First-principles data

Task: estimate the DFT-PBEsol result for Al4P2AsSb (Pmm2) (at 2 GPa).
Answer: mean atomic volume 22.5 Å³ per atom

Task: estimate the DFT-r2SCAN result for ordered Ge0.25Si0.75O2 (Cmmm).
Answer: mean atomic volume 8.2 Å³ per atom

Task: estimate the HISS result for Ru3Zn intermetallic (P-6m2).
Answer: mean atomic volume 13.2 Å³ per atom

Task: estimate the DFT-PBEsol result for rhodium boride (Rh2B3) (P63/mmc).
Answer: mean atomic volume 9.6 Å³ per atom